Simulation summary

GGA-PBE run on cubic SnNaS2 [Fd-3m] (remark: doubtful: it includes the strain energy of another functional's geometry) finished: formation energy = -0.68 eV/atom
HSE run on MoSeTe, 2D sheet finished: calculated band gap = 1.76 eV